Computed values

Task: estimate the r²SCAN result for geversite (PtSb2) (structure optimized with r2SCAN) (remark: its Fermi surface is small, so slight doping could change this greatly; it has a gap, or nearly one, in some functional, so may be no metal).
Answer: ρ₀λ product (constant mean free path approximation) 628 ×10⁻¹⁶ Ω m²

Task: estimate the rev-vdW-DF2 result for the In_Si defect at a site 2.1 Å beneath the Ru/Si-terminated (110) surface of CsCl-structured RuSi.
Answer: perpendicular height of indium measured from the outermost atoms of the clean surface -2.09 angstrom, Δr(In) relative to the lattice site 0.01 angstrom, In–Ru NN distance 2.59 angstrom, In–Si NN distance 2.93 angstrom, QTAIM charge of In 0.66 e and greatest distance moved by a host atom 0.17 angstrom

Task: estimate the r²SCAN ΔSCF on r²SCAN+rVV10 geometries result for a Si atom (in C4H13N2Si; bonded to H and 2 N, and to Si of the surface) of reacted SiH(NMe2)3 (split into C4H13N2Si (on Si) and C2H6N (on Si)) on clean Si(100)-p(2×2) with buckled dimers (adsorbed at an areal density of 0.85/nm²) (remark: not checked against measurements; other products may be lower).
Answer: core-level Si 2p3/2 binding-energy shift (relative to Si bonded to H and 3 N in gaseous SiH(NMe2)3) 0.07 eV, initial-state part of the Si 2p3/2 shift (relative to Si bonded to H and 3 N in gaseous SiH(NMe2)3) 2.27 eV and final-state (screening) part of the Si 2p3/2 shift (relative to Si bonded to H and 3 N in gaseous SiH(NMe2)3) -2.20 eV

Task: estimate the r²SCAN ΔSCF on r²SCAN+rVV10 geometries result for an I atom (bonded to C, and to Ru of the surface) of intact adsorbed EtI on Ru(0001), with a quarter layer of O in hcp hollows (2×2) (coverage 0.99 per nm²) (remark: not checked against measurements).
Answer: core-level I 3d5/2 binding-energy shift (relative to I bonded to C in gaseous EtI, after adding the adsorbate-free surface's work function) -0.85 eV, initial-state part of the I 3d5/2 shift (relative to I bonded to C in gaseous EtI, after adding the adsorbate-free surface's work function) 1.97 eV and final-state (screening) part of the I 3d5/2 shift (relative to I bonded to C in gaseous EtI, after adding the adsorbate-free surface's work function) -2.82 eV

Q: What does r²SCAN give for CoSi2 in Fm-3m (fluorite-type structure, in hydrostatic tension)?
A: The elastic modulus under equal triaxial loading (3B = 3 × bulk modulus) is 594 GPa.

Q: What does HSE06 give for wurtzite-structure AlN containing 25 at.% magnesium and 25 at.% hafnium relative to total cations (cell and ions relaxed to zero stress, one Al24Mg12Hf12N48 SQS cell, single ferroelectric domain) (remark: the same calculation in r2SCAN+rVV10 missed its lab check)?
A: The d33,f (clamped film, along c) is 21.56 pm/V.

Q: What does ωB97X-D3(BJ) give for gaseous MoO (name: molybdenum monoxide)?
A: The d(Mo–O) is 1.678 angstrom.

Task: estimate the ωB97X-D3(BJ) result for the gas-phase silylation AlCl3 + SiHCl3 → Al(SiCl3)Cl2 + HCl.
Answer: newly formed Al–Si bond distance in product 1 2.41 angstrom, MBO of the newly formed Al–Si bond in product 1 0.87, q_Hirshfeld(Al) in product 1 0.46 e, length of the newly formed H–Cl bond in the second product 1.28 angstrom and H–Cl Mayer bond order in the second product (new bond) 0.99

Q: What does RPBE//rev-vdW-DF2 give for HI adsorbed on the Al-terminated (001) face of θ-CuAl2 after fluorine preadsorption to 10.9 atoms per nm² (1.46 nm² surface supercell) (remark: the same calculation in rev-vdW-DF2 missed its lab check on clean surfaces; the surface itself rearranges; the layer rearranges into a lower form than its reference; the search may have missed a lower arrangement of the layer; may include a further rebuilding of the surface)?
A: The adsorption energy, with more negative values meaning stronger binding is 0.43 eV.

Q: What does LAK on r²SCAN geometries give for an O atom (bonded to 1 In, 1 Ga and 1 Zn at 1.83 to 2.11 Å) in amorphous oxide with a metal composition of In:Ga:Zn = 1:1:2 (pristine, quenched model 3) (remark: such values missed their lab check; a learned potential made the glass)?
A: The ¹⁷O C_Q is -2.20 MHz.

Q: What does ωB97M-V/SMD//B3LYP-D4 give for Si–Si bond scission in Si(SiH3)F2-SiH3 (Si cluster model) by aqueous F⁻ in the presence of NH4⁺ (extra explicit H2O: 3, etchant: 1 mol/L, preassociated, mechanism: associative) (remark: this method missed its lab check)?
A: The reactant complex (RC) electronic energy relative to infinitely separated reactants is -39.5 kJ/mol, the ΔEel (separated reactants → INT1 adduct) is -76.4 kJ/mol, the electronic energy of the second transition state relative to the separated reactants (Si-O forms and Si-Si breaks) is -11.0 kJ/mol, the electronic energy of the bond-cleaved second intermediate (new substituent at the center) measured from the reactants at infinite separation is -14.1 kJ/mol, the electronic energy of TS3 (2 H transfers) relative to the separated reactants is -8.0 kJ/mol and the Eel(product complex) − Eel(separated reactants) is -187.4 kJ/mol.

Q: What does B3LYP-D4/C-PCM give for the transition state in the aqueous cleavage of the Sn-O bond of Sn(OH)3-OIn(OH)2(H2O) (a cluster model of an oxide of In, Ga, Zn or Sn, such as IGZO or ITO) by OH⁻ (3 further explicit waters, etchant at 1 mol/L, hydrolysis; at this point: Sn-O breaks)?
A: The d(Sn–O) for the bond to the leaving group is 3.187 angstrom and the magnitude of the unstable-mode frequency is 88 cm^-1.